Computed values

## MgO [Fm-3m]
G₀W₀@r²SCAN, before the exciton results
calculated QP gap Eg (G₀W₀, no e–h interaction): 8.19 eV

## Ca5Ge3O11 [P-1]
G₀W₀@r²SCAN, before the exciton results
calculated QP gap Eg (G₀W₀, no e–h interaction): 6.22 eV

## Mg3TeO6 [R3]
G₀W₀@r²SCAN, before the exciton results
calculated QP gap Eg (G₀W₀, no e–h interaction): 6.32 eV

## cadmium metaarsenate [P-31m]
G₀W₀@r²SCAN, before the exciton results
calculated QP gap Eg (G₀W₀, no e–h interaction): 4.92 eV